[LDA] NbSSe (P-6m2), under uniaxial strain of +3% in the [0001] direction (remark: doubtful): average DOS within approximately ±0.4 eV of the Fermi level = 0.699 states/eV per atom
[LDA] ordered Zr0.25Ti0.75N (I4/mmm): average DOS within approximately ±0.4 eV of the Fermi level = 0.423 states/eV per atom
[PBEsol] CrS2 (Fd-3m), ferromagnetic order: average DOS within approximately ±0.4 eV of the Fermi level = 0.680 states/eV per atom, spin polarization near the Fermi level = 76.91 %, largest on-site spin moment = 2.225 Bohr magnetons
[LDA] Mo3IrO8 (R-3), (0001) in-plane biaxial strain of -0.8%: average DOS within approximately ±0.4 eV of the Fermi level = 0.600 states/eV per atom, spin polarization near the Fermi level = 18.05 %, largest on-site spin moment = 0.955 Bohr magnetons
[rSCAN] ordered PdNi3Ge3.5Si0.5 (Pm), (001) in-plane biaxial strain of -0.5%: average DOS within approximately ±0.4 eV of the Fermi level = 0.297 states/eV per atom
[LDA] IrRh2Co9 (P-62m), (0001) in-plane biaxial strain of +2.25% (remark: doubtful: the average over energy may be far from the value at the Fermi level itself, and can even change the other way): average DOS within approximately ±0.4 eV of the Fermi level = 1.299 states/eV per atom
[r2SCAN+rVV10] CoNiSi4 (R-3m): average DOS within approximately ±0.4 eV of the Fermi level = 0.175 states/eV per atom
[LDA] Cu2NiTi3S8 (R-3m), (0001) in-plane biaxial strain of -0.8%: average DOS within approximately ±0.4 eV of the Fermi level = 0.481 states/eV per atom, largest on-site spin moment = 0.000 Bohr magnetons
[PBEsol] TaNb3V2N6 (P3m1): average DOS within approximately ±0.4 eV of the Fermi level = 0.173 states/eV per atom
[r²SCAN] NbWMo2S8 (Cm), P = 3 GPa (remark: doubtful): average DOS within approximately ±0.4 eV of the Fermi level = 0.226 states/eV per atom
[vdW-DF-C09] TiTa2Al9 (Fmmm), (001) in-plane biaxial strain of +1%: average DOS within approximately ±0.4 eV of the Fermi level = 0.267 states/eV per atom
[PBE] Ba3ZrTi2Se9 (P4mm), +1.2% biaxial strain in the (100) plane: average DOS within approximately ±0.4 eV of the Fermi level = 0.249 states/eV per atom
[PBE] W3NbO8 (P2/m), on the lattice of Ti3NbO8: average DOS within approximately ±0.4 eV of the Fermi level = 0.562 states/eV per atom
[PBE+D3(BJ)] NbW2MoS8 (Pmm2), (010) in-plane biaxial strain of +2%: average DOS within approximately ±0.4 eV of the Fermi level = 0.233 states/eV per atom, strain energy = 11.22 meV per atom, average in-plane stress (tensile positive) = 5.158 GPa
[PW91] PbMn3V4O12 (Im-3): average DOS within approximately ±0.4 eV of the Fermi level = 0.417 states/eV per atom, spin polarization near the Fermi level = 86.98 %, largest on-site spin moment = 3.838 Bohr magnetons
[RPBE] W5MoN6 (P-6m2): average DOS within approximately ±0.4 eV of the Fermi level = 0.536 states/eV per atom
[PBEsol] Hf2TiVO8 (C2/m), biaxially strained by -2.4% in the (001) plane, cell otherwise fixed (remark: doubtful): average DOS within approximately ±0.4 eV of the Fermi level = 0.271 states/eV per atom, spin polarization near the Fermi level = 96.05 %
[r²SCAN] ordered W0.75Mo0.25TiSi2 (Pm), biaxially strained by +1.6% in the (010) plane, cell otherwise fixed: average DOS within approximately ±0.4 eV of the Fermi level = 0.608 states/eV per atom, strain energy = 9.941 meV per atom, average in-plane stress (tensile positive) = 6.597 GPa
[PBEsol] HfZr5N6 (P-6m2), (10-10) in-plane biaxial strain of +1.2%: average DOS within approximately ±0.4 eV of the Fermi level = 0.282 states/eV per atom, strain energy = 5.833 meV per atom, average in-plane stress (tensile positive) = 6.705 GPa
[r²SCAN] TaMoN2 (P-6), under uniaxial strain of +3% in the [11-20] direction: average DOS within approximately ±0.4 eV of the Fermi level = 0.420 states/eV per atom
[PBEsol] Hf2ZrNbO8 (R3m) (remark: doubtful): average DOS within approximately ±0.4 eV of the Fermi level = 0.325 states/eV per atom
[r²SCAN] TaV3O8 (Amm2), uniaxial ε_[010] = +1%, ε_⊥ = 0: average DOS within approximately ±0.4 eV of the Fermi level = 0.295 states/eV per atom, spin polarization near the Fermi level = 99.93 %, largest on-site spin moment = 1.697 Bohr magnetons
[rev-vdW-DF2] Sn4C9Si3 (P3m1): average DOS within approximately ±0.4 eV of the Fermi level = 0.161 states/eV per atom
[LDA] TaCo6Ge6 (P6/mmm): average DOS within approximately ±0.4 eV of the Fermi level = 0.724 states/eV per atom
[PBEsol] AgIn (R-3m): average DOS within approximately ±0.4 eV of the Fermi level = 0.354 states/eV per atom
[optB88-vdW] NaLaCu10 (P6/mmm): average DOS within approximately ±0.4 eV of the Fermi level = 0.405 states/eV per atom
[LDA] CoGe2 (Cmce), at 8 GPa: average DOS within approximately ±0.4 eV of the Fermi level = 0.381 states/eV per atom
[PBE] Hf2Zr3VN6 (C2), under uniaxial strain of +3% in the [010] direction: average DOS within approximately ±0.4 eV of the Fermi level = 0.369 states/eV per atom
[WC] Zr5CuSb3 (P6_3/mcm): average DOS within approximately ±0.4 eV of the Fermi level = 0.618 states/eV per atom
[PBE+D3(BJ)] TaNb3S8 (P2/m), -2% biaxial strain in the (001) plane: average DOS within approximately ±0.4 eV of the Fermi level = 0.450 states/eV per atom, strain energy = 10.10 meV per atom, average in-plane stress (tensile positive) = -4.202 GPa
[LAK] PdS2 (Pa-3), on the lattice of PdSe2: average DOS within approximately ±0.4 eV of the Fermi level = 0.629 states/eV per atom
[PBE] V3S4 (P6_3/m), under uniaxial strain of +1.6% in the [11-20] direction: average DOS within approximately ±0.4 eV of the Fermi level = 0.614 states/eV per atom, strain energy = 1.438 meV per atom, tension-positive uniaxial stress = 1.735 GPa